First-principles data

formula & space group & theory & result & experimental value \\
\hline
CdTe & Pbca & r2SCAN+rVV10 shifted to the HSE06 gap & refractive index at 589 nm (along a) 2.96; refractive index at 589 nm (along b) 3.08; refractive index at 589 nm (along c) 3.09 & CdTe (F-43m): refractive index 2.6 (at 10000 nm); CdTe (phase not stated): refractive index 2.6496 (at 10000 nm, 80 K) \\
Cu₅AuZn₂ & Pbam & r²SCAN & mean Bader charge (Cu) 0.01 e; mean Bader charge (Au) -0.71 e; mean Bader charge (Zn) 0.33 e & - \\
Na3V(SO4)3 & P-1 & r2SCAN+U & energy above hull 0.0 meV/atom; density 2.88 g/cm³ & - \\
MgNiF₄ & I4₁md & r2SCAN+U & shear modulus 48.8 GPa; Young's modulus 128 GPa; Poisson ratio 0.31; density 4.00 g/cm³; hydrostatic bulk modulus 114 GPa; universal anisotropy index 1.7 & - \\